| Formula | Symmetry | Theory | B$_{0}$ [GPa] |
|---|---|---|---|
| orthorhombic Pt$_{8}$Cu$_{3}$AgGa$_{4}$ | Immm | PET-OMAD-S (machine-learned potential) | 196 |
| tetragonal La$_{2}$Ir$_{2}$Pt$_{2}$P$_{3}$ | I-4m2 | PET-MAD-S 1.6 (machine-learned potential) | 134 |
| W4CoCuAl10 | Pmmm | PBEsol | 166 |
| orthorhombic CoRuNi$_{2}$Si$_{2}$ | Pmn2$_{1}$ | MACE-MPA-0 (machine-learned potential) | 214 |
| rhombohedral CsICl$_{6}$ | R-3m | PBEsol | 8 |
| Au5Cu3 | P4/mmm | MACE-MPA-0 (machine-learned potential) | 131 |
| hexagonal ZrCuSn | P-6m2 | PET-MAD-S 1.6 (machine-learned potential) | 108 |
| K2AgAuZrTe4 | C222 | PBEsol | 25 |